DFT (PBEsol) predicts that the band of the C-H stretch of CH3 bonded to N (one mode per cell) at the reacting site after the step Hf-O-H* + SiH(NMe2)3 → Hf-O-SiH(NMe2)2* + HNMe2 (earlier: HfCl4 binds at O-H and loses Cl as HCl, then H2O replaces the grafted group's Cl with OH, releasing HCl (three times)) on Q³ α-cristobalite SiO2(101) surface (4.9 SiOH nm⁻²) (cell area 1.6 nm²) (remark: not checked against measurements; the product may have lower forms; rough, from few k-points) has an absolute IR intensity A per cell (E ∥ surface, both directions summed) of 77 km/mol.